Calculated properties

ZrO<sub>2</sub>, tetragonal, S.G. P42/nmc, cation sites 3.12% Zn and 3.12% W, σ = 0, single SQS configuration, Zr<sub>30</sub>ZnWO<sub>64</sub> | HSE06 hybrid DFT (remark: the same calculation in r2SCAN+rVV10 missed its lab check; the tetragonal cell is distorted, and is tetragonal only on average) | mean static dielectric constant at fixed strain 58.8 | smallest eigenvalue of the static ε<sub>r</sub> tensor at zero strain change 19.1 | middle eigenvalue of the static dielectric tensor at fixed strain 73.8 | highest principal component of the static clamped-strain permittivity 83.6
SiC in F-43m, cubic, B substituting for Si at an intrinsic stacking fault (ISF) on (111), -1 charge state, referenced to the corresponding bulk site on the energetically favored side of the polar fault | r²SCAN (VASP) (remark: not checked against measurements; uncertain by about 0.01 eV from the potential step across the fault) | site energy ΔE in a hexagonal (h) stacking environment, 0.3 Å from the centre of the planar defect towards the cation-terminated face 0.135 eV | site energy at 2.2 Å from the fault center toward the anion face (hexagonal stacking) 0.018 eV | E<sub>site</sub> at d = 2.8 Å from the fault center (cation-face side, cubic layer) 0.236 eV | relative energy of the site in a cubic-stacked layer 4.7 Å from the fault centre towards the anion-terminated face -0.005 eV | relative energy of the site in a cubic-stacked layer 12.3 Å from the fault centre towards the anion-terminated face 0.000 eV
clean (111) facet of Cu, reaction Ru(dmbd)(CO)3 → Ru(dmbd)(CO)2* + CO* (Ru(dmbd)(CO)3 = tricarbonyl(2,3-dimethylbutadiene)ruthenium) at a full inhibitor layer of pyridine (bound by pyridine → C5H4N* + ½ H2; 4.7 per nm²), less one molecule per cell,, slab cell with a surface area of 1.48 nm² | r²SCAN+rVV10 (remark: not checked against measurements) | reaction energy before product desorption, relative to the separated reactants -0.37 eV
cyclo[CCH<sub>2</sub>CH(O)CHCHCH]_ad + O_ad → cyclo[CCHCH(O)CHCHCH]_ad + OH_ad on the (110) surface of Mo | harmonic transition-state theory on RPBE//rev-vdW-DF2 | base-10 logarithm of the per-site forward rate constant in s⁻¹ at 200 °C and unit coverages -0.9 | base-10 logarithm of the per-site forward rate constant in s⁻¹ at 300 °C and unit coverages 1.6 | base-10 logarithm of the per-site forward rate constant in s⁻¹ at 400 °C and unit coverages 3.4 | base-10 logarithm of the per-site reverse rate constant in s⁻¹ at 300 °C and unit coverages 8.3